With r²SCAN for the defects, against the other code's G0W0 band edges, we obtain for K₃SbO (P1, triclinic) an n-type doping limit below the G0W0 CBM of 0.75 eV.